DFT results

the aqueous cleavage of the Ge-Ge bond of Ge(GeH3)3-GeH3 (a cluster model of germanium) by HF, 3 further explicit waters, etchant at 1 mol/L, direct path with no adduct
functional: ωB97M-V/SMD//B3LYP-D4
remark: this method missed its lab check
E_elec(RC) rel. to isolated reactants: -25.5 kJ/mol
electronic energy of the transition state relative to the separated reactants (Ge-F forms, Ge-Ge breaks and 4 H transfers): 129.0 kJ/mol
electronic energy ΔE of the product complex referenced to the free reactants: 1.5 kJ/mol

N on O's site in amorphous In-Ga-Zn oxide (In:Ga:Zn = 2:2:1), mean over 4 sites with 1 In + 2 Ga around the replaced O
functional: HSE
remark: a learned potential made the glass; not checked against measurements, and a related check on crystals missed; a single hole may be bound too weakly
effective U of the defect: 0.41 eV

O-site vacancy in 3:1 In:Ga amorphous oxide (cation atomic ratio), sample #8, 180 atoms
functional: HSE06 (relaxed in HSE06)
remark: a learned potential made the glass; not checked against measurements; the RPA puts such levels lower in energy; corrected for the glass's own relaxation
trap depth below E_C of the (+2/0) level, with the energetically preferred site taken for each charge: -0.59 eV

SiC (4H polytype, (0001) surface, one H bound to each top Si), reaction Si-H* + Hf(NMe2)4 → Si-NMe2* + HfH(NMe2)3 (Hf(NMe2)4 = tetrakis(dimethylamido)hafnium), simulation cell cross-section 0.98 nm²
functional: HSE06-D3(BJ)//r2SCAN+rVV10
remark: r2SCAN+rVV10 missed its lab check on barriers; on the hexagonally stacked one of this polytype's two terraces
ΔE‡ (from the adsorbed state): 1.93 eV
E_TS relative to the separated reactants: 1.13 eV

conversion of Rh(CH₃CH(CH₂)CH₃)(CO)₂ + H to Rh(CO)₂ + CH₃CH(CH₃)CH₃ (all species adsorbed) on the Al/Rh termination of RhAl(110)
functional: harmonic transition-state theory on RPBE//rev-vdW-DF2
log10 of the forward rate constant in site⁻¹ s⁻¹ at 200 °C and unit coverages: 7.5
log10 of the forward rate constant in site⁻¹ s⁻¹ at 300 °C and unit coverages: 8.5
log10 of the forward rate constant in site⁻¹ s⁻¹ at 400 °C and unit coverages: 9.2
log10 of the reverse reaction rate per site in s⁻¹ at unit coverages and 300 °C: -0.8

RuO₃* → RuO₂* + O* step on ruthenium/silicon-terminated CsCl-type RuSi(110)
functional: harmonic transition-state theory on r2SCAN+rVV10//rev-vdW-DF2
remark: the same calculation in rev-vdW-DF2 missed its lab check on barriers; the surface itself rearranges; only an estimate, as no saddle converged; a reactant or product has no intact minimum
log10 of the reverse reaction rate per site in s⁻¹ at unit coverages and 300 °C: 4.6

Σ5 (210)[001] symmetric tilt grain boundary in fcc Ir, loaded normal to the GB at 0 K, lateral dimensions fixed, 30-site bicrystal, minimum width 3.9 Å, GB spacing 13 Å, 450 eV cutoff, strain relative to the clean bicrystal length, tension positive
functional: GGA-PBEsol
normal traction at 0% strain: 0.4 GPa
normal traction at 3% strain: 16.4 GPa
normal traction at 6% strain: 27.8 GPa

clean W(110), reaction Ru(tmm)(CO)3 → C7H5O3Ru* + H* (by C-H scission; Ru(tmm)(CO)3 = tricarbonyl(trimethylenemethane)ruthenium) at a full inhibitor layer of acetic acid (bound by AcOH → C2H3O2* + ½ H2; 7.4 per nm²), less one molecule per cell,, 1.48 nm² surface unit cell, gas-phase pressure of 10 Pa
functional: transition-state theory on rev-vdW-DF2//r2SCAN+rVV10
remark: not checked against measurements; a lower path may exist; assumes that the H is carried off; with estimated vibrations
common logarithm of the net per-site reaction rate in s⁻¹ at 150 °C, competition from other reactions ignored: -35.8
common logarithm of the net per-site reaction rate in s⁻¹ at 250 °C, competition from other reactions ignored: -29.6
common logarithm of the net per-site reaction rate in s⁻¹ at 350 °C, competition from other reactions ignored: -25.4

gas-phase dissociative ionization e⁻ + InHMe2 → InHMe⁺ + CH3 + 2 e⁻
functional: PBE0-D3(BJ)//ωB97X-D3(BJ)
remark: not checked against measurements
thermodynamic threshold energy at 0 K: 8.85 eV

decomposition of surface-bound CH₂C(CH)CH₂ to surface-bound CH₂C(C)CH₂ and hydrogen adatom on Ru(101̄1)
functional: rev-vdW-DF2
remark: not checked against measurements
reaction energy for separately adsorbed reactants and products: -0.55 eV

the gas-phase oxidative addition Ir(acac)(CO) + CH3CH2I → Ir(C2H5)(acac)I(CO), acac: acetylacetonate
functional: ωB97X-D3(BJ)
first reactant's Hirshfeld charge on iridium: 0.11 e
second reactant's reacting C–I bond length: 2.13 Å
C-I Mayer BO (reacting bond, reactant 2): 1.03
Hirshfeld charge of the reacting C atom in the second reactant: -0.08 e

AlN(0001) slab in which three of every four top aluminum atoms carry NH₂ and the fourth carries NH₃, (benzene)(1,3-cyclohexadiene)ruthenium adsorbed, simulation cell cross-section 1.00 nm²
functional: rev-vdW-DF2//r2SCAN+rVV10
remark: not checked against measurements; the polar slab has an unscreened field
energy of molecular adsorption, with negative values meaning bound: -0.53 eV

exchange reaction MoCl₅(g) + Si₂H₆(g) → MoHCl₄(g) + SiH₃SiH₂Cl(g)
functional: ωB97M-V//ωB97X-D3(BJ)
remark: not checked against measurements
enthalpy change from reactants to products at 298 K: -40.0 kJ/mol
Gibbs free energy of reaction at 100 °C and 1 bar: -50.5 kJ/mol
Gibbs free energy of reaction at 200 °C and 1 bar: -52.9 kJ/mol
Gibbs free energy of reaction at 300 °C and 1 bar: -55.1 kJ/mol
Gibbs free energy of reaction at 400 °C and 1 bar: -57.2 kJ/mol

reaction Al(CH3CH(CH2)CH3)(EtCp)* → Al(CH3CH(CH2)CH3)* + (EtCp)* on Al-terminated RuAl(100)
functional: RPBE//rev-vdW-DF2
activation barrier relative to the adsorbed reactant: 0.73 eV

gas-phase ion-pair formation e⁻ + ZnCl(hfac) → Zn(hfac)⁺ + Cl⁻ + e⁻, hfac: hexafluoroacetylacetonato
functional: B2GP-PLYP-D3(BJ)//ωB97X-D3(BJ)
remark: not checked against measurements
thermodynamic threshold energy at 0 K: 8.73 eV

NbP (I4₁md, #109), isolated [100] nanowire with a diameter of 0.99 nm, made, wire stoichiometry Nb₈P₈, 16 atoms in the 1D unit cell, temperature 300 K, axial current flow
functional: RPBE on rescaled r2SCAN geometries
remark: not checked against measurements; another spin state competes
conductance in the ballistic limit: 3.74 G₀
Sharvin conductance per unit area: 0.374 ×10¹⁵ S/m²
ballistic conductance per unit area relative to bulk: 6.03
σ/σ_bulk (same constant τ): 2.65
majority-spin fraction of the ballistic conductance: 71 %

gas-phase ion-pair formation e⁻ + MoCp(CO)3 → MoCp(CO)2⁻ + CO⁺ + e⁻
functional: B2GP-PLYP-D3(BJ)//ωB97X-D3(BJ)
remark: not checked against measurements
thermodynamic threshold energy at 0 K: 14.36 eV

antiparallel-stacked SnS₂ bilayer in the AbC AcB configuration, biaxial strain ε = -4%, site order: bottom to top, uppercase = anion
functional: rev-vdW-DF2 with spin-orbit coupling
remark: not checked against measurements
⟨φ⟩_top − ⟨φ⟩_bottom (layer averages of the electrostatic potential at the atoms): 7.0 mV

ceria (CeO₂), zinc replacing cerium (Zn_Ce)
functional: HSE
remark: r2SCAN misplaces the host's 4f levels; the host's gap may be too narrow
trap level E_t − E_v (0/2−): 1.79 eV
trap depth E_c − E_t (0/2−): 1.84 eV

single V atom on suspended graphene with a hexavacancy (one C6 ring missing) whose 6 rim atoms are each saturated with one H
functional: RPBE on r2SCAN+rVV10 geometries
remark: the same calculation in r2SCAN+rVV10 missed its lab check
binding energy at the global-minimum site with respect to the free atom, positive if bound: 1.20 eV
E_TS − E_free atom for penetration through the sheet: -0.17 eV
most favourable site energy, adatom on the perfect sheet taken as zero: -0.54 eV
energy relative to an adatom on the pristine sheet at the transition state for passing through: 0.49 eV

low-density amorphous structure of InGaZnO₄ at 5.53 grams per cubic centimetre, O atom (bonded to 2 In, 1 Ga and 1 Zn; 3.39 Å from the defect) at an O vacancy holding one H (charge +1; as H on metal; the missing O was bonded to 2 In and 1 Ga; nearest metals In at 2.0 Å, In at 2.2 Å, Ga at 2.9 Å, Ga at 3.1 Å and Zn at 3.2 Å)
functional: r²SCAN
remark: not checked against measurements; a learned potential made the glass; without the cell's charged background, about 0.2 eV higher per unit of positive charge; with the core hole its sign may differ
initial-state chemical shift of the O 1s binding energy from its mean in the defect-free film: 0.53 eV
change in the atom's initial-state O 1s binding energy on introducing the defect: 0.02 eV

Wulff-shaped particle of cubic P-43m ZrO2, bare, from bulk and surface energies alone
functional: one-shot HSE06 on r2SCAN+rVV10 orbitals and geometries
remark: the same calculation in r2SCAN+rVV10 missed its lab check; rests on films that keep their phase only while their symmetry is held; rough under about 2 nm
equivalent sphere diameter below which it is more stable than the monoclinic (P21/c) phase (at that phase's density): 0.73 nm

wurtzite GaN with La on 33.3% of the cation sites, (0001) film at -1% biaxial strain, one quasi-random Ga32La16N48 cell, single domain
functional: LDA
remark: not checked against measurements
elastic stiffness C11: 184 GPa
elastic stiffness C12: 105 GPa
elastic stiffness C13: 102 GPa
elastic stiffness C33: 230 GPa
elastic stiffness C44: 36 GPa

reaction Si(OH)₃-OSn(OH)₃ + HF + H₃O⁺ (aqueous Si–O cleavage, Sn silicate cluster model), microsolvated by 3 additional H2O, c(preassociated etchant) = 1 mol/L, associative path
functional: LC-ωPBE-D3(BJ)/SMD//B3LYP-D4
remark: this method missed its lab check; includes the metal's uptake of water; the metal may hold too few waters; forms with a further bridge, which can be much lower, were left out
G_rel of the reactant complex (RC) at 25 °C, with the infinitely separated reactants set to zero: -63.9 kJ/mol
first transition-state free energy with respect to infinitely separated reactants (silicon–fluorine bond formation and hydrogen transfer, 25 °C): -17.4 kJ/mol
free energy of intermediate 1 (adduct) at 25 °C with respect to the separated reactants: -31.8 kJ/mol
Gibbs energy ΔG at 25 °C of transition state 2 (2 hydrogen transfers) referenced to infinitely separated reactants: -24.1 kJ/mol
ΔG(IM2) relative to isolated reactants (adduct, T = 25 °C): -50.8 kJ/mol
G(TS3, Si-O breaking) − ΣG(isolated reactants) at 25 °C: -30.4 kJ/mol

normal C-C bond near the interface between SiO₂ and the polar faces of 4H-SiC (model 4), 1.1 Å into the 4H-SiC from interface 1, the Si face, (0001), of 4H-SiC against SiO2, total charge 0, reaction: C-C + H2 → C-H + H-C
functional: HSE
remark: one path at one site in one model; not checked against measurements
formation energy of the initial state from the neutral site and gas-phase H₂: 0.23 eV
TS energy referenced to the separated reactants, neutral site and gas-phase H₂: 3.65 eV
energy change from the isolated neutral site and gaseous H₂ to the final state: -0.10 eV

aqueous-phase deprotonation reaction [Pb(C₃H₄N₂)(H₂O)₃]²⁺ → [Pb(C₃H₄N₂)(OH)(H₂O)₂]⁺ + H⁺, ligand, in any protonation state: imidazole
functional: PBE0-D3(BJ)/SMD//B3LYP-D4 with no outer waters and a literature proton hydration energy
remark: the same calculation in ωB97M-V/SMD missed its lab check; the method's mean absolute error on like measurements is 4.1 log units
pKa value at 25 °C: 8.5

gas-phase dissociative electron attachment e⁻ + PH2(OEt) → PH2 + OEt⁻
functional: CCSD(T)//ωB97X-D3(BJ)
remark: not checked against measurements
thermodynamic threshold energy at 0 K: 1.73 eV

subsurface O interstitial in Cu(111), 2.0 oxygen atoms per nm², in the most stable of the sites lying 2.15 to 4.3 Å under the surface
functional: r2SCAN+rVV10 on rescaled rev-vdW-DF2 geometries
remark: the same calculation in rev-vdW-DF2 missed its lab check on pure metals
E_abs(O) relative to gas-phase H₂O minus H₂ (negative = energetically favorable): 2.42 eV
ΔE relative to on-surface O: 1.82 eV

GaAs, interstitial tungsten atom (Wᵢ), charge q = 0, n_def = 1×10²⁰ cm⁻³
functional: PBEsol (partly with r2SCAN force constants) + T-matrix and Boltzmann transport
remark: the same calculation in r2SCAN missed its lab check; from a small supercell, whose images affect the defect strongly; the force constants are rough
mean phonon-defect scattering rate at 0.5 THz (force-constant perturbation only): 0.088 ns⁻¹
mean phonon-defect scattering rate at 1 THz (force-constant perturbation only): 2.9 ns⁻¹
mean phonon-defect scattering rate at 1.5 THz (force-constant perturbation only): 210 ns⁻¹
mean phonon-defect scattering rate at 2 THz (force-constant perturbation only): 110 ns⁻¹
mean phonon-defect scattering rate at 3 THz (force-constant perturbation only): 89 ns⁻¹
mean phonon-defect scattering rate at 4 THz (force-constant perturbation only): 140 ns⁻¹

wurtzite GaN with Mg on 4.17% of the cation sites and Si on 4.17% of the cation sites, stress-free, one quasi-random Ga44Mg2Si2N48 cell, uniform polarization reversal through the layered hexagonal structure
functional: GGA-PBEsol
remark: not checked against measurements
activation barrier for ferroelectric switching: 450.0 meV per formula unit
energy of the switched state referenced to the as-built state, dopants staying on the same sites: 0.5 meV per formula unit
P_s along c (ΔP/2): 134.1 μC cm⁻²

a-InGaZnO (In:Ga:Zn = 3:2:1), O atom (bonded to 2 In and 2 Ga; 3.46 Å from the defect) at interstitial H (charge +1; as a hydroxyl; nearest metals In at 2.5 Å, In at 2.7 Å, In at 2.7 Å, In at 2.9 Å and Ga at 2.9 Å)
functional: r²SCAN
remark: such values missed their lab check; a learned potential made the glass
C_Q (e²qQ/h) of ¹⁷O: 3.87 MHz
EFG asymmetry parameter η: 0.41

HN(CH₃)₂(ads) on HfN(100) with Hf/N termination
functional: rev-vdW-DF2
remark: the program warned about an electronic state
ZPE change on adsorption: 0.06 eV
adsorbate net charge from Bader charge analysis: -0.08 e
Δφ on adsorption at 1.03 nm² per adsorbate: -0.43 eV
largest harmonic frequency of the adsorbed species: 3240 cm-1